harmonic transition-state theory on RPBE//rev-vdW-DF2 predicts that the reaction Ir(hfac)(CO)2* → Ir(CO)2* + hfac* on Ir(111) precovered with 11.2 Al per nm² (1.61 nm² cell, hfac: hexafluoroacetylacetonate) (remark: the surface itself rearranges; it may split as it lands; the search may have missed a lower arrangement of the layer; the saddle is mainly another motion than the bond's breaking; may be too fast, as any rise to the separated fragments isn't counted; further bonds break past the saddle) has a log₁₀ of the forward rate constant k<sub>f</sub> (s⁻¹) at 200 °C of 9.9, a log₁₀ of the forward rate constant k<sub>f</sub> (s⁻¹) at 300 °C of 10.4 and a log₁₀ of the forward rate constant k<sub>f</sub> (s⁻¹) at 400 °C of 10.8.
harmonic transition-state theory on RPBE//rev-vdW-DF2 gives breakdown of Rh(CH<sub>2</sub>CHCH<sub>2</sub>)(CO) already adsorbed on rhodium (100) into Rh(CH<sub>2</sub>CHCH<sub>2</sub>)* and CO* a log₁₀ of the forward rate constant k<sub>f</sub> (s⁻¹) at 200 °C of 9.7, a log₁₀ of the forward rate constant k<sub>f</sub> (s⁻¹) at 300 °C of 10.2, a log₁₀ of the forward rate constant k<sub>f</sub> (s⁻¹) at 400 °C of 10.5 and a base-10 logarithm of the per-site reverse rate constant in s⁻¹ at 300 °C and unit coverages of 9.0.